DFT results

Ti(HF)NF₂ on the N/Ti-terminated (100) surface of TiN by r²SCAN+rVV10//rev-vdW-DF2 (remark: the same calculation in rev-vdW-DF2 missed its lab check; a bond is so stretched that an adsorbate may be little more than its pieces; some starts fell apart, so it may be short-lived) -> formation energy (against Ti(s), HF(g), NH3(g) and H2(g)) -5.69 eV
Hf(HBr)NBr on the Hf/N-terminated (100) surface of HfN by RPBE//rev-vdW-DF2 (remark: the same calculation in rev-vdW-DF2 missed its lab check; the program warned about an electronic state) -> formation energy (against Hf(s), HBr(g), NH3(g) and H2(g)) -1.95 eV
Rh(211) with adsorbed CCHCH₂CCCH₂CHC by r²SCAN+rVV10//rev-vdW-DF2 (remark: the same calculation in rev-vdW-DF2 missed its lab check; the slab's lower magnetic state isn't used) -> formation energy (against CH4(g) and H2(g)) 7.93 eV
CH₂N(CH₂)CHCH on δ-Ni₂Si(100), Ni-terminated, in the b < a < c axis setting by RPBE//rev-vdW-DF2 (remark: the same calculation in rev-vdW-DF2 missed its lab check) -> formation energy (against CH4(g), NH3(g) and H2(g)) 6.50 eV